Crystal  Symmetry  System  Functional  Result
Ba2CuO4  I4/mmm  -  HSE06  energy of formation -1.59 eV/atom
Zn5S4Te  R3m  -  HSE06  calculated smallest direct gap 1.187 eV
matlockite-type BaFCl  -  +2.4% shear deformation between [001] and [110]  HLE16  calculated band gap 6.87 eV
Hf6MoWCo4  I4/mmm  -  PET-OMat-S (machine-learned potential)  elastic constant C44 55.49 GPa; Poisson's ratio (Hill average) 0.338; longitudinal speed of sound in a polycrystal 4.217 km/s; transverse speed of sound in a polycrystal 2.089 km/s; elastic Debye temperature 273.6 K
ZrBi2BaO6  R-3  P = 1.5 GPa  r2SCAN  static permittivity 56.5
zinc-blende SiGe  -  +0.5% [110] uniaxial strain  r2SCAN  energy relative to the unstrained cell 0.229 meV/atom; uniaxial stress, positive in tension 0.790 GPa
HgTe  P3221  +2% biaxial strain in (11-20), no Poisson relaxation  r2SCAN  energy relative to the unstrained cell 2.735 meV/atom; mean in-plane stress, positive in tension 0.631 GPa
Pt5ScSi  P4/mmm  -  MS-PBEl  density of states within about 0.2 eV of the Fermi level 0.374 states/eV per atom